DFT results

Mo(CO)6 adsorbed on a full inhibitor layer of (dimethylamino)dimethyl(octyl)silane (bound by SiMe2(nOct)(NMe2) + H* → SiC10H23* + C2H7N; 2.8 per nm²) on amorphous SiO2 with 4.1 OH per nm² (1.45 nm² cell) was studied in r2SCAN+rVV10 (remark: one patch of a glass that a learned potential made; the slab has a lower form), where its shortest distance from the molecule's O to an inhibitor's H equals 2.64 Å, its Mo height of the precursor above the pristine layer's top heavy atom equals -2.3 Å and its adsorbate net charge from Bader analysis equals -0.05 e.

H2 adsorbed on a full inhibitor layer of butanal (bound by butanal → C4H7O* + ½ H2; 5.6 per nm²) on bare TiN(100) surface (1.78 nm² supercell) was studied in RPBE//r2SCAN+rVV10 (remark: r2SCAN+rVV10 missed its lab check on layers' densities and losses), where its adsorption energy of the intact molecule, negative when bound equals 0.39 eV.

The reaction Ru(chd)(CO)2* + H2 → Ru(chd)(CO)(H2)* + CO on amorphous HfO$_{2}$ surface with 6.7 OH per nm², after dissociative adsorption Ru(chd)(CO)$_{3}$ → Ru(chd)(CO)$_{2}$* + CO (1.19 nm² supercell, gas pressure 10 Pa) was studied in transition-state theory on r2SCAN+rVV10 (remark: not checked against measurements; one patch of a glass that a learned potential made; with estimated vibrations), where its base-10 logarithm of the per-site net rate in s⁻¹ at 150 °C, assuming no competing reactions equals -14.5, its base-10 logarithm of the per-site net rate in s⁻¹ at 250 °C, assuming no competing reactions equals -11.1, its base-10 logarithm of the per-site net rate in s⁻¹ at 350 °C, assuming no competing reactions equals -8.8 and its base-10 logarithm of the per-site net rate in s⁻¹ at 450 °C, assuming no competing reactions equals -7.1.

Tricarbonyl(trimethylenemethane)ruthenium adsorbed on β-Si3N4(0001) with 6.0 Cl and 6.0 NH per nm² (1.50 nm² cell) was studied in r2SCAN+rVV10, where its shift in the slab cell's dipole moment caused by adsorption (positive end towards vacuum counted as positive) equals 0.09 e Å, its zero-point energy (ZPE) contribution to the adsorption energy equals 0.01 eV and its harmonic adsorption entropy at 250 °C and 1 bar equals -169 J/(mol K).

Within RPBE//r2SCAN+rVV10, an inhibitor layer of butanethiol (bound by BuSH → C4H9S* + ½ H2) on Ru(0001), with a quarter layer of O in hcp hollows (2×2) (1.76 nm² cell) (remark: r2SCAN+rVV10 missed its lab check on layers' densities and losses) is found to have a reaction energy per additional molecule on increasing the coverage from 0 to 0.6 nm⁻² of -0.53 eV.

Within transition-state theory on rev-vdW-DF2//r2SCAN+rVV10, trichloro(cyclopentadienyl)hafnium adsorbed on a full inhibitor layer of aniline (bound by aniline → C6H6N* + ½ H2; 2.7 per nm²), less one molecule per cell, on pristine W(110) (1.48 nm² supercell) (remark: not checked against measurements; with estimated vibrations) is found to have a k$_{B}$ T² d ln k$_{des}$/dT for molecular desorption at 250 °C of 1.43 eV, a common logarithm of k$_{des}$ in s⁻¹ for the molecularly adsorbed species leaving intact at 150 °C of 1.5, a common logarithm of k$_{des}$ in s⁻¹ for the molecularly adsorbed species leaving intact at 250 °C of 4.8 and a common logarithm of k$_{des}$ in s⁻¹ for the molecularly adsorbed species leaving intact at 350 °C of 7.0.

Within transition-state theory on HSE06-D3(BJ)//r2SCAN+rVV10, tricarbonyl(trimethylenemethane)ruthenium adsorbed on a full inhibitor layer of (dimethylamino)trimethylsilane (bound by SiMe3(NMe2) + H* → SiC3H9* + C2H7N; 2.3 per nm²), less one molecule per cell, on hydroxylated rutile SnO$_{2}$ (110) slab with 4.7 terminal OH/nm² and 4.7 bridging OH/nm² (1.29 nm² supercell, gas pressure 10 Pa) (remark: not checked against measurements; sensitive to the slab's thickness; with estimated vibrations) is found to have a log10(equilibrium coverage) of the molecularly adsorbed species at 250 °C, as a fraction of sites and with reactions neglected of -7.2.

Within r2SCAN+rVV10, MoCl5 adsorbed on a full inhibitor layer of benzoic acid (bound by PhCOOH → C7H5O2* + ½ H2; 2.0 per nm²) on pristine Mo(110) (1.54 nm² supercell) is found to have a shortest adsorbate–surface Cl–Mo distance (Cl of the adsorbate, Mo of the surface) of 2.50 Å, a Mo height of the precursor above the pristine layer's top heavy atom of 2.9 Å and an adsorbate net charge from Bader analysis of -0.76 e.

RuO4 adsorbed on bare CoSi$_{2}$(111) with the surface stacking sequence Si/Co/Si (1.10 nm² supercell, gas pressure 10 Pa) was studied in transition-state theory on r2SCAN+rVV10 (remark: not checked against measurements), where its log10(equilibrium coverage) of the molecularly adsorbed species at 250 °C, as a fraction of sites and with reactions neglected equals 0.0.

H2O adsorbed on a full inhibitor layer of CF3COOH (bound by CF3COOH → C2O2F3* + ½ H2; 6.1 per nm²) on pristine Cu(111) (1.48 nm² supercell) was studied in transition-state theory on optB88-vdW//r2SCAN+rVV10 (remark: r2SCAN+rVV10 missed its lab check on layers' densities and losses; includes a rearrangement of the surface), where its k$_{B}$ T² d ln k$_{des}$/dT for molecular desorption at 250 °C equals 0.66 eV, its common logarithm of k$_{des}$ in s⁻¹ for the molecularly adsorbed species leaving intact at 150 °C equals 9.0, its common logarithm of k$_{des}$ in s⁻¹ for the molecularly adsorbed species leaving intact at 250 °C equals 10.5, its common logarithm of k$_{des}$ in s⁻¹ for the molecularly adsorbed species leaving intact at 350 °C equals 11.5 and its common logarithm of k$_{des}$ in s⁻¹ for the molecularly adsorbed species leaving intact at 450 °C equals 12.2.

Within transition-state theory on optB88-vdW//r2SCAN+rVV10, the reaction Ru(dmbd)(CO)3 → Ru(dmbd)(CO)2* + CO (Ru(dmbd)(CO)3 = tricarbonyl(2,3-dimethylbutadiene)ruthenium) on dimerized (100) face of Si$_{0.5}$Ge$_{0.5}$ (2×1 reconstruction, every dimer atom singly H-terminated) (1.22 nm² supercell, gas pressure 10 Pa) (remark: r2SCAN+rVV10 missed its lab check on sticking probabilities; one random arrangement of the alloy; with estimated vibrations) is found to have an activation energy of the reaction from the adsorbed state, from the local Arrhenius slope at 250 °C of 1.49 eV, a log10[k(250 °C)/s⁻¹] for the adsorbed precursor state reacting of -0.7, a log10 of the rate constant of the reverse reaction in s⁻¹ at 250 °C of 5.7 and a log10 of the reaction probability per surface collision at 250 °C of -12.5.

Within r2SCAN+rVV10, the reaction Mo(cht)(CO)3 → Mo(cht)(CO)2* + CO* (Mo(cht)(CO)3 = tricarbonyl(cycloheptatriene)molybdenum) on bare Co(0001) (0.84 nm² cell) is found to have a d$_{TS}$(Mo–C) of the bond cleaved in the reaction of 2.63 Å, a lower bound on ν$_{imag}$ of the transition state of 127 1/cm and a zero-point energy difference between the transition state and the separated reactants of -0.07 eV.

The reaction Mo(NtBu)2(NMe2)* + H2 → MoH(NtBu)2* + HNMe2 on Cu2O(100) with 5.6 bridging OH per nm² (a model of copper's native oxide), carrying the product of O-H* + Mo(NtBu)2(NMe2)2 → O-Mo(NtBu)2(NMe2)* + HNMe2 (1.43 nm² supercell) was studied in r2SCAN+rVV10 (remark: not checked against measurements), where its E(adsorbed products) − E(separated reactants) equals -0.15 eV, its reaction energy from the separated reactants to the separated products equals 0.86 eV and its reaction energy for desorption of the gaseous product equals 1.01 eV.

Within transition-state theory on r2SCAN+rVV10, the reaction O-H* + Ru(tmm)(CO)3 → O-Ru(CO)3(tmm·H)* (Ru(tmm)(CO)3 = tricarbonyl(trimethylenemethane)ruthenium) at a full inhibitor layer of butanethiol (bound by BuSH + OH* → C4H9S* + H2O; 5.7 per nm²), less one molecule per cell, on wurtzite-type CoO(0001) surface with a bridging OH coverage of 5.7 nm⁻² (model of the native oxide of Co) (1.40 nm² supercell, gas pressure 10 Pa) (remark: not checked against measurements; a higher saddle may lie on the way; from a constrained structure, not a true saddle; other bonds change too; with estimated vibrations) is found to have a base-10 logarithm of the per-site net rate in s⁻¹ at 150 °C, assuming no competing reactions of -30.8, a base-10 logarithm of the per-site net rate in s⁻¹ at 250 °C, assuming no competing reactions of -25.0 and a base-10 logarithm of the per-site net rate in s⁻¹ at 350 °C, assuming no competing reactions of -21.5.

Within transition-state theory on r2SCAN+rVV10, the reaction Mo(CO)6 → Mo(CO)5* + CO on θ-TaN(0001), with a full layer of NH in the places of the next N (0.89 nm² supercell, gas pressure 10 Pa) (remark: not checked against measurements; a product has no bond to the surface, and might desorb; a structure isn't fully relaxed) is found to have an E$_{a}$ for desorption of the gaseous product (Arrhenius, 250 °C) of 0.13 eV, a lg(A/s⁻¹), desorption of the gaseous product, T = 250 °C of 13.9 and a decadic logarithm of the rate constant for release of the gaseous product from the surface in s⁻¹ at 250 °C of 12.6.

Within r2SCAN+rVV10, tetrakis(dimethylamido)hafnium adsorbed on bare RuO$_{2}$(110) surface (1.18 nm² supercell) (remark: r2SCAN+rVV10's magnetism here may be an artefact) is found to have an adsorption energy of the intact molecule, negative when bound of -4.79 eV.

An inhibitor layer of butanethiol (bound by BuSH + OH* → C4H9S* + H2O) on GaN(0001) with 3/4 ML OH and 1/4 ML H$_{2}$O on the top-layer Ga atoms (1.05 nm² supercell) was studied in ωB97M-V//r2SCAN+rVV10 (remark: r2SCAN+rVV10 missed its lab check on layers' densities and losses; another form might fill its gaps; the slab has a lower form; this layer may not form), where its maximum coverage before sites run out or added molecules gain over 0.6 eV less than the first equals 2.9 molecules per nm².

The reaction HfCl4 → HfCl3* + Cl* at a full inhibitor layer of butanethiol (bound by BuSH → C4H9S* + ½ H2; 6.5 per nm²) on bare NiAl(110) surface (0.92 nm² supercell) was studied in optB88-vdW//r2SCAN+rVV10 (remark: not checked against measurements; an inhibitor lifts off the surface, over an unknown barrier; from a constrained structure, not a true saddle; includes a rearrangement of the surface; its electronic state is in doubt; the inhibitors move aside, over an unknown barrier), where its E$_{TS}$ − E(separated reactants) equals 2.52 eV, its activation barrier from the adsorbed state equals 2.98 eV and its inhibitor-induced shift in transition-state energy (inhibited minus uninhibited surface, each at its best site) equals 3.51 eV.

The reaction N-H* + Ru(dmbd)(CO)3 → N-Ru(CO)3(dmbd·H)* (Ru(dmbd)(CO)3 = tricarbonyl(2,3-dimethylbutadiene)ruthenium) on Si(100)-(2×1), with one NH2 and one H on each dimer, and every NH2 on the same side of the row (1.18 nm² cell) was studied in rev-vdW-DF2//r2SCAN+rVV10 (remark: not checked against measurements), where its E(adsorbed products) − E(separated reactants) equals 0.63 eV.

Within transition-state theory on rev-vdW-DF2//r2SCAN+rVV10, tetrakis(dimethylamido)hafnium adsorbed on a full inhibitor layer of aniline (bound by aniline → C6H6N* + ½ H2; 3.4 per nm²) on clean WC(0001) (W-terminated) (0.88 nm² supercell) (remark: not checked against measurements; crowded by its periodic images; the layer has a lower form; with estimated vibrations) is found to have a k$_{B}$ T² d ln k$_{des}$/dT for molecular desorption at 250 °C of 0.75 eV, a common logarithm of k$_{des}$ in s⁻¹ for the molecularly adsorbed species leaving intact at 150 °C of 10.2, a common logarithm of k$_{des}$ in s⁻¹ for the molecularly adsorbed species leaving intact at 250 °C of 11.9 and a common logarithm of k$_{des}$ in s⁻¹ for the molecularly adsorbed species leaving intact at 350 °C of 13.1.

Within transition-state theory on rev-vdW-DF2//r2SCAN+rVV10, tricarbonyl(trimethylenemethane)ruthenium adsorbed on pristine Rh(111) (0.99 nm² supercell, gas pressure 10 Pa) (remark: this method missed its lab check on desorption; its electronic state is in doubt; r2SCAN+rVV10's magnetism here may be an artefact) is found to have a log10(equilibrium coverage) of the molecularly adsorbed species at 250 °C, as a fraction of sites and with reactions neglected of 0.0.

Within transition-state theory on HSE06-D3(BJ)//r2SCAN+rVV10, MoCl5 adsorbed on a full inhibitor layer of bis(dimethylamino)dimethylsilane (bound by SiMe2(NMe2)2 + H* → SiC4H12N* + C2H7N; 2.0 per nm²) on model native oxide of Mo: a-MoO$_{3}$, 4.1 OH nm⁻² (1.46 nm² supercell) (remark: not checked against measurements; a structure isn't fully relaxed; one patch of a glass that a learned potential made; with estimated vibrations) is found to have a k$_{B}$ T² d ln k$_{des}$/dT for molecular desorption at 400 °C of 0.77 eV, a common logarithm of k$_{des}$ in s⁻¹ for the molecularly adsorbed species leaving intact at 250 °C of 10.8 and a common logarithm of k$_{des}$ in s⁻¹ for the molecularly adsorbed species leaving intact at 400 °C of 12.5.

The reaction Ru(C6H6)(chd·H)* + H2 → Ru(chd·H)(H2)* + C6H6 (with the co-reactant's H-H bond parted) on amorphous WO3 with 4.1 OH per nm² (a model of tungsten's native oxide), carrying the product of O-H* + Ru(C6H6)(chd) → O-Ru(C6H6)(chd·H)* (1.46 nm² supercell) was studied in r2SCAN+rVV10 (remark: not checked against measurements; a higher saddle may lie on the way; a lower path may exist; an unconfirmed saddle; one patch of a glass that a learned potential made), where its activation barrier from the adsorbed state equals 0.47 eV and its E$_{TS}$ − E(separated reactants) equals 0.39 eV.